## CH3OH on Al-terminated D0₂₃-ZrAl3(110)
detailed balance with unit sticking on r2SCAN+rVV10//rev-vdW-DF2 results
remark: the same calculation in rev-vdW-DF2 missed its lab check on binding energies
log10 of the desorption rate constant in s⁻¹ at 200 °C: 7.5
log10 of the desorption rate constant in s⁻¹ at 300 °C: 8.9
log10 of the desorption rate constant in s⁻¹ at 400 °C: 9.9